First-principles data

## HfSn2GeO8 (space group P2/m)
rSCAN results
remark: doubtful: it includes the strain energy of another functional's geometry
excess enthalpy over a mechanical mixture of P2/m HfSn3O8 and P2/m HfGe3O8: 18.42 meV per atom